Calculated properties

Formula  Case  Method  Remark  Base-10 logarithm of the uptake rate on Ru(0001) relative to Si₃N₄ at 150 °C
bare Ru(0001) vs. amorphous Si₃N₄, NH₂ and NH densities 4.3 and 4.3 nm⁻²  initial uptake of bis(ethylcyclopentadienyl)ruthenium after the inhibitor C6H6 (100 Pa; a layer with a one-molecule gap in each cell wherever it stays), precursor partial pressure 10 Pa  transition-state theory on rev-vdW-DF2//r2SCAN+rVV10 (no better than guessing on published processes)  this method missed its lab check on sticking probabilities; first steps on ideal surfaces, not a film's selectivity; one patch of a glass that a learned potential made; the slab has a lower form; this approach missed its lab check on selectivity; uptake on Ru(0001) is rough; uptake on Si3N4 is rough  18.7